Computed values

formula & system & functional & remark & result \\
\hline
aqueous-phase Zn–O bond scission by H$_3$PO$_4$ in the Zn(OH)(H$_2$O)$_2$–OZn(OH)(H$_2$O)$_2$ cluster model of In-, Ga-, Zn- or Sn-based oxides (IGZO, ITO, etc.) & 3 further explicit waters, etchant at 1 mol/L, a path on which the metal first binds the new group & B3LYP-D4/C-PCM & this method missed its lab check; the metal has fewer neighbors than in many solids, so may react far more easily than its film; the metal may hold too few waters; ωB97M-V's barriers on metals are below measured ones; forms with a further bridge, which can be much lower, were left out & free energy difference at 25 °C between the two points that fix the ωB97M-V barrier (upper minus lower) 28.8 kJ mol⁻¹ \\
gaseous BMe2(NHtBu) & name: (tert-butylamino)dimethylborane & G0W0@ωB97X-D3(BJ)//ωB97X-D3(BJ) & - & binding energy of occupied level 1, counted from the highest, with levels of like energy grouped 9.6 eV; binding energy of occupied level 2, counted from the highest, with levels of like energy grouped 10.8 eV; binding energy of occupied level 3, counted from the highest, with levels of like energy grouped 11.5 eV; binding energy of occupied level 4, counted from the highest, with levels of like energy grouped 12.3 eV; binding energy of occupied level 5, counted from the highest, with levels of like energy grouped 13.2 eV; binding energy of occupied level 6, counted from the highest, with levels of like energy grouped 13.5 eV \\
4H-SiC(0001), with one H on each top Si atom & band of the antisymmetric Si-C stretch of CH3 bonded to Si (mixed with the rock of CH3 bonded to Si; 2 modes per cell) at the reacting site after the step Si-H* + SiMe3(NMe2) → Si-SiMe3* + HNMe2, 1.0 nm² cell & r2SCAN+rVV10 & the product may have lower forms & weight of the assigned motion in the band 74 % \\
bare monoclinic HfO2(001) & Cl atom (in AlCl2; bonded to Al) of reacted AlCl3 (split into AlCl2 (on Hf and O) and Cl (on Hf)), coverage 0.95 per nm² & r2SCAN+rVV10 & the surface is metastable, as it has a lower form; other products may be lower & bonded Cl–Al distance 2.08 Å; height above the topmost non-hydrogen atom of the adsorbate-free surface 3.2 Å \\